Calculated properties

We ran HSE06 on half-Heusler MgNiSb (remark: doubtful: it includes the strain energy of another functional's geometry) and found that its E_f is -0.5 eV/atom.
We ran LDA on cubic antiperovskite Li3SeF and found that its E_f is -2.0 eV/atom.
We ran PBEsol on Mg2CdZnO4 (R-3m, rhombohedral) and found that its E_f is -2.0 eV/atom.
When Cd3Mg5S6Se2 (P3m1, trigonal) is calculated with PBEsol, the E_f is -1.1 eV/atom.
We ran PBEsol on Cd3HgSb4As3P (R3m, rhombohedral) and found that its E_f is 0.1 eV/atom.
When NaH2I (P21/m) is calculated with SevenNet-0+D3(BJ) (machine-learned potential), the E_f is -0.7 eV/atom.
We ran rSCAN on SrPdTe (I41md, tetragonal) (remark: doubtful: it includes the strain energy of another functional's geometry) and found that its E_f is -1.2 eV/atom.
When Y3ScC2Te2 (P3m1, trigonal) is calculated with PET-OMat-S (machine-learned potential), the E_f is -0.9 eV/atom.
We ran rSCAN on MgLaAu2Zn2 (P-3m1, trigonal) (remark: doubtful: it includes the strain energy of another functional's geometry) and found that its E_f is -0.6 eV/atom.
We ran RPA@r2SCAN on TiPtGe (P-6m2, hexagonal) and found that its E_f is -0.8 eV/atom.
When CaMgAl (Imma, orthorhombic) is calculated with optB88-vdW, the E_f is -0.3 eV/atom.
When SrScNiAs2 (I-4m2, tetragonal) is calculated with SCAN+rVV10, the E_f is -1.0 eV/atom.
We ran MACE-MPA-0 (machine-learned potential) on Sr2PtZn3 (R-3m, rhombohedral) and found that its E_f is -0.4 eV/atom.
When HfTiS4 (C2/c, monoclinic) is calculated with SCAN+rVV10, the E_f is -1.7 eV/atom.
When Sr2Pt2Cd (Immm, orthorhombic) is calculated with HSE06 (remark: doubtful: it includes the strain energy of another functional's geometry), the E_f is -0.8 eV/atom.
We ran LDA on TiNiSn (P63/mmc, hexagonal) (remark: doubtful: it includes the strain energy of another functional's geometry) and found that its E_f is -0.5 eV/atom.
We ran r2SCAN on In2AlGa3Sb6 (P1, triclinic) and found that its E_f is -0.2 eV/atom.
When CsKSb2O4 (C2, monoclinic) is calculated with LDA (remark: doubtful: it relaxed to a cell whose proportions differ from the given one's by over 8%), the E_f is -1.6 eV/atom.
We ran LDA on InS3 (P1, triclinic) and found that its E_f is -0.4 eV/atom.
We ran TPSS on Cs2BaSrF6 (Fm-3m, cubic) (remark: doubtful: it includes the strain energy of another functional's geometry) and found that its E_f is -3.4 eV/atom.
When LaPt2Al2 (P4/mmm, tetragonal) is calculated with r2SCAN, the E_f is -1.1 eV/atom.
When AgInSeTe (R3m, rhombohedral) is calculated with SG4, the E_f is -0.2 eV/atom.
We ran PBEsol on Zr4Fe2Pd2Bi3Sb (C2, monoclinic) and found that its E_f is -0.6 eV/atom.
When MgLaNi2Ge2 (P-3m1, trigonal) is calculated with HSE06 (remark: doubtful: it includes the strain energy of another functional's geometry), the E_f is -0.6 eV/atom.